Simulation summary

formula & system & functional & remark & segregation energy from a substitutional site in bulk Nb (negative if bound) (most stable site) [eV] \\
\hline
Nb (bcc) sigma-5 (210)[001] symmetric tilt boundary containing Co & area per solute atom of 0.98 nm² & RPBE & the same calculation in r2SCAN missed its lab check; the two sides sheared, so it depends on the coverage & -0.73 \\